* HfZrSn<sub>2</sub>Se<sub>8</sub> (#5): r2SCAN+rVV10 (remark: doubtful: it includes the strain energy of another functional's geometry) alloy formation enthalpy from the I-4 parent compounds ZrSnSe<sub>4</sub> and HfSnSe<sub>4</sub> 0.011 meV/atom